[harmonic transition-state theory on r²SCAN+rVV10//rev-vdW-DF2] the reaction MoCp(CO)2(NO)* → MoCp(CO)(NO)* + CO* on Mo(110) precovered with 1.1 (Cp) per nm², 1.75 nm² cell (remark: the same calculation in rev-vdW-DF2 missed its lab check on clean surfaces' barriers; the barrier may be too high, as the path starts above the reactants' lowest state; may be too fast, as any rise to the separated fragments isn't counted): common logarithm of the reaction probability per surface collision from the gas phase at 300 °C, layer blocking not included = 0.0
[harmonic transition-state theory on optB88-vdW//rev-vdW-DF2] bond-breaking step NH3* → NH2* + hydrogen adatom on ruthenium (0001) with a preadsorbed CH density of 9.8 nm⁻², lateral cell area: 1.02 nm² (remark: the same calculation in rev-vdW-DF2 missed its lab check on clean surfaces' barriers; the barrier may be too high, as the path starts above the reactants' lowest state; any barrier to entering the layer is left out): common logarithm of the reaction probability per surface collision from the gas phase at 300 °C, layer blocking not included = -4.9
[harmonic transition-state theory on r²SCAN+rVV10//rev-vdW-DF2] the reaction AlH2(acac)* → AlH(acac)* + H* on Al-terminated θ-CuAl2(001), acac: acetylacetonate (remark: the same calculation in rev-vdW-DF2 missed its lab check on barriers): log10 of the reactive sticking probability at 300 °C = 0.0
[harmonic transition-state theory on r²SCAN+rVV10//rev-vdW-DF2] bond-breaking step HCOOH* → COOH* + hydrogen adatom on rhodium (111) with a preadsorbed CO density of 6.0 nm⁻², lateral cell area: 1.01 nm² (remark: the same calculation in rev-vdW-DF2 missed its lab check on clean surfaces' barriers; any barrier to entering the layer is left out; the slab's lower magnetic state isn't used): common logarithm of the reaction probability per surface collision from the gas phase at 300 °C, layer blocking not included = 0.0
[harmonic transition-state theory on r²SCAN+rVV10//rev-vdW-DF2] the reaction O2* → 2 O* on Si-terminated tetragonal MoSi2(112) precovered with 7.3 O per nm², 1.24 nm² cell (remark: the same calculation in rev-vdW-DF2 missed its lab check on clean surfaces' barriers; the layer has a lower arrangement that the search missed; the surface itself rearranges; counts from the reactant's rearranged layer; the top may be too high, as its layer is in a higher form than the reactant's; may include a further rebuilding of the surface; any barrier to entering the layer is left out): common logarithm of the reaction probability per surface collision from the gas phase at 300 °C, layer blocking not included = 0.0